Simulation summary

r2SCAN gives Ag5 Ga1 Y6 (space group Cmmm) a plasma frequency of 3.18 eV, a rms Fermi velocity of 3.95 ×10⁵ m/s, a resistivity times mean free path of 20.6 ×10⁻¹⁶ Ω m², a lowest plasma frequency of 2.98 eV, a highest plasma frequency of 3.34 eV and a resistivity times mean free path along best axis of 18.9 ×10⁻¹⁶ Ω m².
r2SCAN gives Fe1 Mn3 P2 (space group Pmc21) a plasma frequency of 1.83 eV, a rms Fermi velocity of 1.99 ×10⁵ m/s, a resistivity times mean free path of 31.7 ×10⁻¹⁶ Ω m², a lowest plasma frequency of 1.55 eV, a highest plasma frequency of 2.17 eV and a resistivity times mean free path along best axis of 25.2 ×10⁻¹⁶ Ω m².
r2SCAN gives Ni2MnTe3 (space group C2/m) a plasma frequency of 2.99 eV, a rms Fermi velocity of 3.43 ×10⁵ m/s, a resistivity times mean free path of 20.1 ×10⁻¹⁶ Ω m², a lowest plasma frequency of 2.00 eV, a highest plasma frequency of 4.05 eV and a resistivity times mean free path along best axis of 11.4 ×10⁻¹⁶ Ω m².
r2SCAN gives Ge2 Ho1 Rh2 (space group I4/mmm) a plasma frequency of 4.14 eV, a rms Fermi velocity of 4.74 ×10⁵ m/s, a resistivity times mean free path of 16.2 ×10⁻¹⁶ Ω m², a lowest plasma frequency of 3.47 eV, a highest plasma frequency of 5.24 eV and a resistivity times mean free path along best axis of 11.4 ×10⁻¹⁶ Ω m².
r2SCAN predicts that Al8 Mn4 Nd1 (space group I4/mmm) has a plasma frequency of 2.50 eV, a rms Fermi velocity of 3.46 ×10⁵ m/s, a resistivity times mean free path of 28.7 ×10⁻¹⁶ Ω m², a lowest plasma frequency of 2.31 eV, a highest plasma frequency of 2.84 eV and a resistivity times mean free path along best axis of 22.1 ×10⁻¹⁶ Ω m².
r2SCAN predicts that Cu1 Mg7 (space group P-6m2) has a plasma frequency of 6.29 eV, a rms Fermi velocity of 9.95 ×10⁵ m/s, a resistivity times mean free path of 12.9 ×10⁻¹⁶ Ω m², a lowest plasma frequency of 6.12 eV, a highest plasma frequency of 6.62 eV and a resistivity times mean free path along best axis of 11.9 ×10⁻¹⁶ Ω m².
r²SCAN+rVV10 predicts that Hf1 Sb2 Sr1 (space group R-3m) has a plasma frequency of 2.32 eV, a rms Fermi velocity of 5.97 ×10⁵ m/s, a resistivity times mean free path of 56.2 ×10⁻¹⁶ Ω m², a lowest plasma frequency of 1.92 eV, a highest plasma frequency of 2.50 eV and a resistivity times mean free path along best axis of 49.3 ×10⁻¹⁶ Ω m².
r²SCAN+rVV10 gives Bi1 Cs1 Rb1 Tl1 (space group Imm2) a plasma frequency of 0.46 eV, a rms Fermi velocity of 1.72 ×10⁵ m/s, a resistivity times mean free path of 425 ×10⁻¹⁶ Ω m², a lowest plasma frequency of 0.31 eV, a highest plasma frequency of 0.54 eV and a resistivity times mean free path along best axis of 322 ×10⁻¹⁶ Ω m².
r2SCAN gives Ga7 In3 (space group C2/m) a plasma frequency of 7.24 eV, a rms Fermi velocity of 10.4 ×10⁵ m/s, a resistivity times mean free path of 10.6 ×10⁻¹⁶ Ω m², a lowest plasma frequency of 6.21 eV, a highest plasma frequency of 8.15 eV and a resistivity times mean free path along best axis of 8.75 ×10⁻¹⁶ Ω m².
r2SCAN gives Ge1 N2 S1 Ti4 (space group P-6m2) a plasma frequency of 4.50 eV, a rms Fermi velocity of 4.10 ×10⁵ m/s, a resistivity times mean free path of 11.3 ×10⁻¹⁶ Ω m², a lowest plasma frequency of 2.82 eV, a highest plasma frequency of 5.13 eV and a resistivity times mean free path along best axis of 8.84 ×10⁻¹⁶ Ω m².
r²SCAN+rVV10 gives Cl6 Hg1 Na2 Tl1 (space group R3) a plasma frequency of 1.03 eV, a rms Fermi velocity of 1.83 ×10⁵ m/s, a resistivity times mean free path of 89.4 ×10⁻¹⁶ Ω m², a lowest plasma frequency of 0.90 eV, a highest plasma frequency of 1.26 eV and a resistivity times mean free path along best axis of 62.5 ×10⁻¹⁶ Ω m².
r2SCAN predicts that Ag7 Al2 Au2 (space group C2/m) has a plasma frequency of 6.31 eV, a rms Fermi velocity of 10.3 ×10⁵ m/s, a resistivity times mean free path of 13.2 ×10⁻¹⁶ Ω m², a lowest plasma frequency of 5.41 eV, a highest plasma frequency of 7.18 eV and a resistivity times mean free path along best axis of 10.5 ×10⁻¹⁶ Ω m².
r2SCAN predicts that Mo4 Pd1 V5 (space group P4/mmm) has a plasma frequency of 4.63 eV, a rms Fermi velocity of 4.04 ×10⁵ m/s, a resistivity times mean free path of 10.6 ×10⁻¹⁶ Ω m², a lowest plasma frequency of 3.61 eV, a highest plasma frequency of 5.06 eV and a resistivity times mean free path along best axis of 8.81 ×10⁻¹⁶ Ω m².
r2SCAN predicts that Ti2Fe4GaAl (space group P4/mmm) has a plasma frequency of 2.50 eV, a rms Fermi velocity of 2.16 ×10⁵ m/s, a resistivity times mean free path of 20.9 ×10⁻¹⁶ Ω m², a lowest plasma frequency of 1.51 eV, a highest plasma frequency of 2.87 eV and a resistivity times mean free path along best axis of 17.2 ×10⁻¹⁶ Ω m².
r2SCAN gives Cu5 Ga2 Y1 (space group Immm) a plasma frequency of 5.80 eV, a rms Fermi velocity of 7.16 ×10⁵ m/s, a resistivity times mean free path of 10.9 ×10⁻¹⁶ Ω m², a lowest plasma frequency of 5.41 eV, a highest plasma frequency of 6.47 eV and a resistivity times mean free path along best axis of 8.88 ×10⁻¹⁶ Ω m².
r2SCAN predicts that In1 N1 Rh1 Sr2 (space group P4/mmm) has a plasma frequency of 4.90 eV, a rms Fermi velocity of 5.61 ×10⁵ m/s, a resistivity times mean free path of 12.4 ×10⁻¹⁶ Ω m², a lowest plasma frequency of 4.34 eV, a highest plasma frequency of 5.87 eV and a resistivity times mean free path along best axis of 8.63 ×10⁻¹⁶ Ω m².
r²SCAN+rVV10 gives Ag2 Se4 Te3 (space group C2/c) a plasma frequency of 1.77 eV, a rms Fermi velocity of 3.06 ×10⁵ m/s, a resistivity times mean free path of 52.1 ×10⁻¹⁶ Ω m², a lowest plasma frequency of 1.33 eV, a highest plasma frequency of 2.40 eV and a resistivity times mean free path along best axis of 31.2 ×10⁻¹⁶ Ω m².
r2SCAN predicts that Ag1 Ba2 O6 Rh1 (space group I4/m) has a plasma frequency of 2.35 eV, a rms Fermi velocity of 3.92 ×10⁵ m/s, a resistivity times mean free path of 36.8 ×10⁻¹⁶ Ω m², a lowest plasma frequency of 0.57 eV, a highest plasma frequency of 2.85 eV and a resistivity times mean free path along best axis of 25.2 ×10⁻¹⁶ Ω m².
r2SCAN gives CrMn2Zn (space group P4/mmm) a plasma frequency of 4.60 eV, a rms Fermi velocity of 4.78 ×10⁵ m/s, a resistivity times mean free path of 12.5 ×10⁻¹⁶ Ω m², a lowest plasma frequency of 4.38 eV, a highest plasma frequency of 4.71 eV and a resistivity times mean free path along best axis of 11.7 ×10⁻¹⁶ Ω m².
r2SCAN predicts that orthorhombic U has a plasma frequency of 5.67 eV, a rms Fermi velocity of 3.57 ×10⁵ m/s, a resistivity times mean free path of 5.77 ×10⁻¹⁶ Ω m², a lowest plasma frequency of 5.46 eV, a highest plasma frequency of 5.98 eV and a resistivity times mean free path along best axis of 5.48 ×10⁻¹⁶ Ω m².
r2SCAN gives Ba2 In1 O6 Pd1 (space group Fm-3m) a plasma frequency of 1.34 eV, a rms Fermi velocity of 1.29 ×10⁵ m/s, a resistivity times mean free path of 37.0 ×10⁻¹⁶ Ω m² and a spin polarisation of current of -100 %.
r2SCAN gives Cr3 Mn1 (space group Immm) a plasma frequency of 3.24 eV, a rms Fermi velocity of 2.93 ×10⁵ m/s, a resistivity times mean free path of 15.4 ×10⁻¹⁶ Ω m², a lowest plasma frequency of 2.49 eV, a highest plasma frequency of 3.62 eV and a resistivity times mean free path along best axis of 12.5 ×10⁻¹⁶ Ω m².
r²SCAN+U predicts that Al1 Cr1 O6 Sn1 (space group P42nm) has a plasma frequency of 0.44 eV, a rms Fermi velocity of 1.14 ×10⁵ m/s, a resistivity times mean free path of 312 ×10⁻¹⁶ Ω m², a lowest plasma frequency of 0.43 eV, a highest plasma frequency of 0.44 eV and a resistivity times mean free path along best axis of 290 ×10⁻¹⁶ Ω m².
r2SCAN predicts that TaCoP2 (space group Pnma) has a plasma frequency of 3.31 eV, a rms Fermi velocity of 3.71 ×10⁵ m/s, a resistivity times mean free path of 17.7 ×10⁻¹⁶ Ω m², a lowest plasma frequency of 2.32 eV, a highest plasma frequency of 3.96 eV and a resistivity times mean free path along best axis of 12.5 ×10⁻¹⁶ Ω m².
r2SCAN predicts that Mn1 Nb1 Rh1 Ru1 (space group F-43m) has a plasma frequency of 3.34 eV, a rms Fermi velocity of 5.83 ×10⁵ m/s, a resistivity times mean free path of 27.4 ×10⁻¹⁶ Ω m² and a spin polarisation of current of -2 %.
r2SCAN gives Au8 Mg2 V1 (space group C2/m) a plasma frequency of 3.72 eV, a rms Fermi velocity of 5.05 ×10⁵ m/s, a resistivity times mean free path of 19.4 ×10⁻¹⁶ Ω m², a lowest plasma frequency of 2.74 eV, a highest plasma frequency of 4.54 eV and a resistivity times mean free path along best axis of 13.5 ×10⁻¹⁶ Ω m².
r2SCAN gives La2ScRh4Ga3 (space group P-4m2) a plasma frequency of 3.07 eV, a rms Fermi velocity of 3.33 ×10⁵ m/s, a resistivity times mean free path of 18.3 ×10⁻¹⁶ Ω m², a lowest plasma frequency of 2.92 eV, a highest plasma frequency of 3.36 eV and a resistivity times mean free path along best axis of 16.4 ×10⁻¹⁶ Ω m².
r2SCAN gives Ag1 Cu1 Ge2 Sr1 (space group I-4m2) a plasma frequency of 5.60 eV, a rms Fermi velocity of 8.99 ×10⁵ m/s, a resistivity times mean free path of 14.2 ×10⁻¹⁶ Ω m², a lowest plasma frequency of 5.08 eV, a highest plasma frequency of 6.52 eV and a resistivity times mean free path along best axis of 11.0 ×10⁻¹⁶ Ω m².
r2SCAN gives Mg1 Pd12 Y3 (space group P4/mmm) a plasma frequency of 4.04 eV, a rms Fermi velocity of 3.81 ×10⁵ m/s, a resistivity times mean free path of 14.6 ×10⁻¹⁶ Ω m², a lowest plasma frequency of 3.38 eV, a highest plasma frequency of 4.34 eV and a resistivity times mean free path along best axis of 12.9 ×10⁻¹⁶ Ω m².
r2SCAN gives BaRu2C2 (space group Fddd) a plasma frequency of 2.57 eV, a rms Fermi velocity of 4.10 ×10⁵ m/s, a resistivity times mean free path of 31.7 ×10⁻¹⁶ Ω m², a lowest plasma frequency of 1.75 eV, a highest plasma frequency of 3.20 eV and a resistivity times mean free path along best axis of 20.1 ×10⁻¹⁶ Ω m².
r2SCAN gives Co2 Sn5 (space group C2/c) a plasma frequency of 3.41 eV, a rms Fermi velocity of 4.19 ×10⁵ m/s, a resistivity times mean free path of 19.7 ×10⁻¹⁶ Ω m², a lowest plasma frequency of 3.09 eV, a highest plasma frequency of 3.96 eV and a resistivity times mean free path along best axis of 15.5 ×10⁻¹⁶ Ω m².
r2SCAN predicts that Cu2 Hf1 Ti3 (space group P4mm) has a plasma frequency of 3.16 eV, a rms Fermi velocity of 3.55 ×10⁵ m/s, a resistivity times mean free path of 19.0 ×10⁻¹⁶ Ω m², a lowest plasma frequency of 2.42 eV, a highest plasma frequency of 3.47 eV and a resistivity times mean free path along best axis of 15.5 ×10⁻¹⁶ Ω m².